First-principles data

Q: What does transition-state theory on rev-vdW-DF2//r2SCAN+rVV10 (no better than guessing on published processes) give for the initial uptake of (2,4-dimethylpentadienyl)(ethylcyclopentadienyl)ruthenium with no inhibitor on clean Mo(110) vs. amorphous SiO2 with 4.1 OH/nm² (precursor at 10 Pa) (remark: this method missed its lab check on sticking probabilities; first steps on ideal surfaces, not a film's selectivity; one patch of a glass that a learned potential made; the slab has a lower form; this approach missed its lab check on selectivity; uptake on Mo(110) may be too high; uptake on SiO2 is rough)?
A: The log10[uptake rate on Mo(110) / uptake rate on SiO2] at 250 °C is 8.1 and the log10[uptake rate on Mo(110) / uptake rate on SiO2] at 350 °C is 6.6.